Computed values

r2SCAN gives an O atom (bonded to 2 In, 1 Ga and 1 Zn at 1.90 to 2.35 Å) in amorphous InGaZnO4 of low density (5.24 g/cm³) (defect-free, quenched sample 7) (remark: such values missed their lab check; a learned potential made the glass) a C_Q (e²qQ/h) of ¹⁷O of 4.89 MHz and a η_Q of 0.21.